Calculated properties

crystal & space group & case & functional & remark & result \\
\hline
Hf$_{5}$Co$_{4}$Pd(110) surface & #123 & 8.8 Å thick & r²SCAN+rVV10 & - & density of states within about 0.2 eV of the Fermi level 0.657 states/eV per atom; spin polarisation near the Fermi level 6.93 %; largest spin moment on one atom 1.528 μB \\
V$_{4}$MoIr$_{5}$ & #123 & - & GGA-PBEsol & - & density of states within about 0.2 eV of the Fermi level 0.964 states/eV per atom; shear modulus (Hill average) 142.0 GPa; Young's modulus (Hill average) 369.4 GPa; elastic constant C11 565.2 GPa; elastic constant C12 114.8 GPa; elastic constant C13 242.5 GPa \\
WMo$_{2}$Si$_{6}$(010) surface & #69 & 7.8 Å thick & LDA & - & density of states within about 0.2 eV of the Fermi level 0.578 states/eV per atom \\
ScRhCuSi2 & I-4m2 & (100) surface, 7.7 Å film & r²SCAN & - & density of states within about 0.2 eV of the Fermi level 0.554 states/eV per atom \\
Ta$_{5}$Mn$_{4}$Rh(101) surface & #123 & 11.8 Å thick & r²SCAN & doubtful: two programs disagree under PBEsol & density of states within about 0.2 eV of the Fermi level 0.575 states/eV per atom; largest spin moment on one atom 4.080 μB \\
Y$_{5}$Sn$_{3}$(100) surface & #140 & 11.9 Å thick & r²SCAN & - & density of states within about 0.2 eV of the Fermi level 0.925 states/eV per atom \\
AgCuNiSn & Ama2 & (010) surface, 8.9 Å film & GGA-PBEsol & doubtful & density of states within about 0.2 eV of the Fermi level 0.523 states/eV per atom \\
HfZr2NbN4 & R-3m & (11-20) surface, 4.8 Å film & optB88-vdW & - & density of states within about 0.2 eV of the Fermi level 0.664 states/eV per atom \\
NbAu4 & - & (0001) film, about 12 Å thick ({111} on the underlying cubic axes), with Hg for the outermost Au & MGGAC & - & density of states within about 0.2 eV of the Fermi level 0.592 states/eV per atom \\
Ca4Au2Ge & R-3m & - & optB88-vdW & - & density of states within about 0.2 eV of the Fermi level 0.342 states/eV per atom \\
V$_{5}$Mo$_{2}$(100) surface & #12 & 9.0 Å thick & HSE & - & density of states within about 0.2 eV of the Fermi level 0.630 states/eV per atom \\
Zr$_{5}$GaSn$_{2}$(101) surface & #140 & 12.2 Å thick & r²SCAN+SOC & - & density of states within about 0.2 eV of the Fermi level 0.909 states/eV per atom \\
MoRu2Al & P4/mmm & (110) surface, 8.4 Å film & vdW-DF3-opt1 & - & density of states within about 0.2 eV of the Fermi level 0.797 states/eV per atom \\
NiAs-type NbS(11-20) surface & #194 & 6.5 Å thick & SG4 & - & density of states within about 0.2 eV of the Fermi level 0.734 states/eV per atom \\
BaCuBiAs(100) surface & #129 & 8.7 Å thick & GGA-PBEsol & - & density of states within about 0.2 eV of the Fermi level 0.397 states/eV per atom \\
Mg$_{3}$Y$_{3}$PtPd$_{2}$(10-10) surface & #189 & 6.3 Å thick & r²SCAN & - & density of states within about 0.2 eV of the Fermi level 0.748 states/eV per atom \\
NiSe & #164 & freestanding sheet, 4-layer & rVV10 & - & density of states within about 0.2 eV of the Fermi level 0.941 states/eV per atom \\
LaPtBN & P4/nmm & (100) surface, 3.8 Å film & r²SCAN+SOC & - & density of states within about 0.2 eV of the Fermi level 0.498 states/eV per atom \\
Mn$_{3}$Fe$_{3}$Ni$_{4}$ & #123 & - & r²SCAN & - & density of states within about 0.2 eV of the Fermi level 0.730 states/eV per atom; spin polarisation near the Fermi level -2.73 %; largest spin moment on one atom 3.420 μB \\
BaMgCuAs$_{2}$(100) surface & #119 & 8.4 Å thick & WC & - & density of states within about 0.2 eV of the Fermi level 0.248 states/eV per atom \\
WRh$_{2}$Cu(100) surface & #139 & 5.8 Å thick & WC & - & density of states within about 0.2 eV of the Fermi level 1.087 states/eV per atom \\
Sc$_{3}$Hf$_{2}$ZrN$_{6}$(010) surface & #12 & 4.8 Å thick & optB88-vdW & - & density of states within about 0.2 eV of the Fermi level 0.550 states/eV per atom \\
Zr$_{8}$NO$_{2}$ & - & (10-10)-oriented film, ca. 12 Å thick, in the ordered crystal's own setting, outermost O sites occupied by Se & HSE & - & density of states within about 0.2 eV of the Fermi level 0.592 states/eV per atom \\
Ni$_{3}$InAl$_{2}$ & #123 & - & r²SCAN+rVV10 & - & density of states within about 0.2 eV of the Fermi level 0.354 states/eV per atom \\